Computed values

Formula & Case & Method & Remark & Energetically favoured charge state with E$_{F}$ at the top of the GaAs valence band [e] & Equilibrium charge state with E$_{F}$ at the conduction band edge of GaAs [e] \\
\hline
Ga_As defect near the interface between Al$_{2}$O$_{3}$ and As-terminated GaAs(001) & 9.4 Å into the GaAs from interface 2, the lower As-terminated (001) face of GaAs against Al2O3, at a site bonded to 4 Ga & HSE06 & one site in one model; shallow levels aren't counted & 0.00 & -2 \\